Calculated properties

1. intermetallic Mg3CuSn (Pmma): r²SCAN DOS at EF 0.33 per eV per atom